As1 Cl1 Se1 [P3m1], +1.5% (0001) biaxial strain
functional: revM11
calculated lowest direct band-gap energy E_dir: 5.906 eV

ordered In0.6Al0.4N [I-4m2]
functional: r2SCAN meta-GGA
calculated lowest direct band-gap energy E_dir: 0.862 eV
observed: In0.6Al0.4N (alloy, P63mc): optical gap 2.3 eV (film, 298 K, apparent gap, high residual carrier concentration, optical transmittance)